HfTa₂ (space group P6/mmm) was studied in HISS, where its lowest optical phonon at the zone centre (negative if imaginary) equals -40.06 cm⁻¹.
Within PBEsol, VCrIr₃Mn₃ (space group P6̄m2) is found to have a lowest optical phonon at the zone centre (negative if imaginary) of 104.8 cm⁻¹.
Cu₂CdSiSe₂Te₂ (space group Fmm2) was studied in LDA, where its lowest optical phonon at the zone centre (negative if imaginary) equals 42.22 cm⁻¹.
Ga₆As₅Sb (space group P3m1) was studied in PET-MAD-S 1.6 (machine-learned potential), where its lowest optical phonon at the zone centre (negative if imaginary) equals 35.79 cm⁻¹, its mean lattice thermal conductivity at 300 K equals 21.84 W/(m K), its lattice thermal conductivity across the c axis at 300 K equals 25.32 W/(m K), its lattice thermal conductivity along the c axis at 300 K equals 14.88 W/(m K) and its mean lattice thermal conductivity at 300 K with a single isotope of each element equals 22.30 W/(m K).
MgGa₂S₃Se (space group P1) (on the lattice of CdGa2S3Se) was studied in r2SCAN, where its lowest optical phonon at the zone centre (negative if imaginary) equals 98.41 cm⁻¹, its mean electronic relative permittivity equals 5.006 and its long-wavelength refractive index (mean over directions) equals 2.237.
Cs₂PbCl₂At₂ (space group I4/mmm) (at 3 GPa) was studied in BEEF-vdW, where its lowest optical phonon at the zone centre (negative if imaginary) equals 21.57 cm⁻¹.
chalcopyrite ZnSiAs₂ (at 2 GPa) was studied in MACE-MPA-0 (machine-learned potential), where its lowest optical phonon at the zone centre (negative if imaginary) equals 72.67 cm⁻¹.
Within N12, Ca₂MgO₃ (space group P3̄m1) is found to have a lowest optical phonon at the zone centre (negative if imaginary) of 158.1 cm⁻¹, a mean electronic relative permittivity of 3.581, a long-wavelength refractive index (mean over directions) of 1.893 and a birefringence (extraordinary less ordinary index) of -0.003.
Within PBEsol, CaCdCu₄O₆ (space group Pmm2) (+3% biaxial strain in the (100) plane, other dimensions held) is found to have a lowest optical phonon at the zone centre (negative if imaginary) of 70.98 cm⁻¹.
Within LDA, SiGe₄C (space group P3m1) (at 4.5 GPa) is found to have a lowest optical phonon at the zone centre (negative if imaginary) of 63.79 cm⁻¹.
Within r2SCAN, HgIn4P4Se (space group R3m) is found to have a lowest optical phonon at the zone centre (negative if imaginary) of 21.74 cm⁻¹.
BaPdZnIn (space group R3m) (on the lattice of BaAuZnIn) was studied in PET-OMAD-S (machine-learned potential), where its lowest optical phonon at the zone centre (negative if imaginary) equals 53.70 cm⁻¹.